Formula	Symmetry	Method	Remark	Computed band gap [eV]
CsHgNdTe$_3$	Cmcm	HSE06	4f levels left out	1.7